Simulation summary

compound  symmetry  system  theory  remark  result
NiMg2N2  C2/m, monoclinic  -  r²SCAN  -  density of states within about 0.2 eV of the Fermi level 0.132 states/eV per atom
LaTi2Ga4  I4/mmm  -  HSE06  -  density of states within about 0.2 eV of the Fermi level 0.551 states/eV per atom
ZnRuY2  P4/mmm, tetragonal  -  OFR2  -  density of states within about 0.2 eV of the Fermi level 0.672 states/eV per atom
ZnPtLa2  Amm2, orthorhombic  -  r²SCAN  -  density of states within about 0.2 eV of the Fermi level 0.860 states/eV per atom; mean Fermi velocity 2.987 10⁵ m/s; Drude plasma energy (mean over directions) 3.183 eV; resistivity times mean free path, ρλ (mean over directions) 19.68 10⁻¹⁶ Ω m²
epsilon1-Cu3Ge  Pmmn  -1.5% biaxial strain in the (001) plane  r²SCAN  -  density of states within about 0.2 eV of the Fermi level 0.269 states/eV per atom; energy relative to the unstrained cell 3.260 meV/atom; mean in-plane stress, positive in tension -2.811 GPa
ZnNb5  P-62m, hexagonal  -  r²SCAN  -  density of states within about 0.2 eV of the Fermi level 1.243 states/eV per atom
SnMn2Se4  Cmmm, orthorhombic  -  PBEsol  -  density of states within about 0.2 eV of the Fermi level 0.254 states/eV per atom; largest spin moment on one atom 4.107 μB
AuNbTiMn  P4mm, tetragonal  -  rSCAN  -  density of states within about 0.2 eV of the Fermi level 0.700 states/eV per atom; mean Fermi velocity 3.582 10⁵ m/s; spin polarisation near the Fermi level -30.32 %; largest spin moment on one atom 3.569 μB
Li2Pb  Cmcm  -  optB86b-vdW  -  density of states within about 0.2 eV of the Fermi level 0.273 states/eV per atom
LiBC  P-6m2, hexagonal  -  PBEsol+D3(BJ)  -  density of states within about 0.2 eV of the Fermi level 0.051 states/eV per atom
Ba2CuIn  Fm-3m  -  r2SCAN+D4  -  density of states within about 0.2 eV of the Fermi level 0.889 states/eV per atom; mean Fermi velocity 3.848 10⁵ m/s
Fe3VZr2  R-3m, rhombohedral  at 16 GPa  OFR2  -  density of states within about 0.2 eV of the Fermi level 0.828 states/eV per atom; spin polarisation near the Fermi level -20.36 %; largest spin moment on one atom 0.853 μB
Mo2Ti3  R-3m, rhombohedral  ε_biax = +1% in the (0001) plane  r2SCAN-L  -  density of states within about 0.2 eV of the Fermi level 1.288 states/eV per atom; energy relative to the unstrained cell 2.415 meV/atom; mean in-plane stress, positive in tension 2.846 GPa
MnCo  Pm-3m, cubic  -  HSEsol  -  density of states within about 0.2 eV of the Fermi level 0.859 states/eV per atom; spin polarisation near the Fermi level -77.27 %; largest spin moment on one atom 3.732 μB
Al4MgSr  P6/mmm, hexagonal  uniaxial strain ∥ [11-20]: +2%  HSE06  -  density of states within about 0.2 eV of the Fermi level 0.398 states/eV per atom
BiCdP  I212121, orthorhombic  -  HSE06  -  density of states within about 0.2 eV of the Fermi level 0.013 states/eV per atom
InZr3  P63/mmc, hexagonal  -  HSE06  -  density of states within about 0.2 eV of the Fermi level 0.591 states/eV per atom; shear modulus (Hill average) 49.42 GPa; Young's modulus (Hill average) 127.7 GPa; elastic constant C11 162.4 GPa; elastic constant C12 79.02 GPa; elastic constant C13 58.23 GPa
ScSbSe  P4/nmm  +1.5% uniaxial strain along [001]  HISS+SOC  -  density of states within about 0.2 eV of the Fermi level 0.334 states/eV per atom; energy relative to the unstrained cell 1.765 meV/atom; uniaxial stress, positive in tension 1.518 GPa
Tl4SbBi3  P-43m  on the lattice of In4SbBi3  rSCAN  -  density of states within about 0.2 eV of the Fermi level 0.136 states/eV per atom
AgPt5P  P4/mmm, tetragonal  -  r²SCAN  -  density of states within about 0.2 eV of the Fermi level 0.684 states/eV per atom
IrAl5  Pmmm  +0.8% biaxial strain in the (010) plane  HSE06  -  density of states within about 0.2 eV of the Fermi level 0.309 states/eV per atom; energy relative to the unstrained cell 0.876 meV/atom; mean in-plane stress, positive in tension 1.479 GPa
AlGa4N2As3  R3m, rhombohedral  keeping the Ga4AlN2P3 lattice  r²SCAN  -  density of states within about 0.2 eV of the Fermi level 0.082 states/eV per atom
SnZnCo2  Fm-3m, cubic  +2.4% biaxial (110) strain at constant perpendicular cell length  rMGGAC  doubtful: the run may have ended in a false, metastable or unconverged electronic or spin state  density of states within about 0.2 eV of the Fermi level 0.557 states/eV per atom; mean Fermi velocity 5.466 10⁵ m/s; spin polarisation near the Fermi level -23.51 %; largest spin moment on one atom 0.908 μB
AlLu  Pm-3m, cubic  uniaxially strained by +1.6% along [001], zero transverse strain  HSE06  -  density of states within about 0.2 eV of the Fermi level 0.354 states/eV per atom; mean Fermi velocity 8.049 10⁵ m/s; energy relative to the unstrained cell 1.592 meV/atom; uniaxial stress, positive in tension 1.547 GPa